{"formula": "InAl2P3", "sg": "R3", "case": "Ge substituting for Al (site 1 of 2), 1 in 16", "xc": "MS-B86bl", "remark": "doubtful: it includes the strain energy of another functional's geometry", "ΔE_sub [eV]": 2.23}
{"formula": "Mg3Cd3Se4Te2", "sg": "#156", "case": "point defect Mg_Se⁰ (site 2 of 4), 48 atoms per supercell, pure elements as reference", "xc": "PBEsol", "E_form [eV]": 4.58}
{"formula": "(0001) hexagonal K3Bi surface", "sg": "#194", "case": "21.7 Å thick layer", "xc": "HSE06", "average nearest-neighbour interatomic distance [Å]": 3.615, "film thickness t from the outermost nuclear positions [Å]": 20.07, "minimum distance between any two atoms [Å]": 3.573}
{"formula": "Sc3InN4", "sg": "Cmmm", "case": "neutral N vacancy (site 1 of 4), 32-atom cell, from the pure elements", "xc": "r2SCAN+D3(BJ)", "remark": "doubtful: it includes the strain energy of another functional's geometry", "E_form [eV]": 3.06}
{"formula": "(10-11) IrCo surface", "sg": "#166", "case": "9.1 Å thick layer", "xc": "HSE06", "remark": "doubtful: the cells may differ in a second way, such as a distortion that only some of them made, so their differences needn't come from the stated change", "mean density of states in a window of roughly ±0.2 eV centred on EF [states/eV per atom]": 0.439, "spin polarisation near the Fermi level [%]": -1.93, "largest local spin magnetic moment μ_spin [μ_B]": 2.231}
{"formula": "Sr2Mg3GaSn4", "sg": "#115", "xc": "r2SCAN+SOC", "mean density of states in a window of roughly ±0.4 eV centred on EF [states/eV per atom]": 0.246}
{"formula": "(010) TiCu2 surface", "sg": "#63", "case": "4.5 Å thick layer", "xc": "PBEsol", "mean density of states in a window of roughly ±0.4 eV centred on EF [states/eV per atom]": 0.798}
{"formula": "Ba2Mg3Zn", "sg": "#166", "case": "point defect H_i⁰, 24 atoms/cell", "xc": "OFR2", "mean density of states in a window of roughly ±0.4 eV centred on EF [states/eV per atom]": 0.838}